Within PBEsol on HSE06 geometries, boron at a substitutional site paired with a single vacancy in Si (charge 0, spin 1/2, about Cs symmetry, nucleus: Si with 4 Si at 2.36 Å, 5.89 Å from the atom with the most spin) (remark: the isotropic part lacks core polarization) is found to have an isotropic ²⁹Si hyperfine coupling a of -13.7 MHz and an axial ²⁹Si hyperfine coupling b (A∥ = a + 2b) of -1.19 MHz.

Fluorine incorporated on the oxygen sublattice paired with phosphorus incorporated on the silicon sublattice in α-quartz SiO2 (charge -1, spin 1/2, about C1 symmetry, nucleus: Si with 3 O at 1.67 to 1.71 Å, 1 F at 1.69 Å and 1 P at 2.47 Å, 2.47 Å from the atom with the most spin) was studied in r2SCAN on HSE06 geometries (remark: this charge is never the stable one; the isotropic part lacks core polarization), where its isotropic ²⁹Si hyperfine coupling a equals -529 MHz and its axial ²⁹Si hyperfine coupling b (A∥ = a + 2b) equals -26.0 MHz.

A vacancy of C next to a vacancy of Si in 3C-SiC (space group F-43m) (3C polytype, charge +1, spin 3/2, about C3v symmetry, nucleus: Si with 4 C at 1.85 to 1.89 Å, 1.85 Å from the atom with the most spin, mean of 3 alike) was studied in PBEsol on HSE06 geometries (remark: a state with opposed spins is lower; not HSE06's ground state; the isotropic part lacks core polarization), where its isotropic ²⁹Si hyperfine coupling a equals 8.57 MHz and its axial ²⁹Si hyperfine coupling b (A∥ = a + 2b) equals -0.09 MHz.

Chromium incorporated on the silicon sublattice in β-Si3N4 (charge -1, spin 3/2, about Cs symmetry, nucleus: Si with 4 N at 1.68 to 1.74 Å, 3.1 Å from the atom with the most spin) was studied in HSE (remark: the isotropic part lacks core polarization), where its isotropic ²⁹Si hyperfine coupling a equals -4.67 MHz and its axial ²⁹Si hyperfine coupling b (A∥ = a + 2b) equals -0.60 MHz.

Within PBEsol on HSE06 geometries, a silicon vacancy defect in zinc-blende SiGe (space group F-43m) (an ordered alloy, charge +1, spin 1/2, about C3v symmetry, nucleus: Si with 4 Ge at 2.40 to 2.41 Å, 6.11 Å from the atom with the most spin, mean of 3 alike) (remark: sensitive to the k-mesh; the isotropic part lacks core polarization) is found to have an isotropic ²⁹Si hyperfine coupling a of -11.9 MHz and an axial ²⁹Si hyperfine coupling b (A∥ = a + 2b) of -2.05 MHz.

A zirconium vacancy defect in O4 Si1 Zr1 (space group I4_1/amd) (charge +1, spin 1/2, about C1 symmetry, nucleus: Si with 4 O at 1.60 to 1.70 Å, 1.7 Å from the atom with the most spin) was studied in DD-PBE0 on HSE06 geometries (remark: the state is in doubt; the isotropic part lacks core polarization), where its isotropic ²⁹Si hyperfine coupling a equals 32.7 MHz and its axial ²⁹Si hyperfine coupling b (A∥ = a + 2b) equals -1.04 MHz.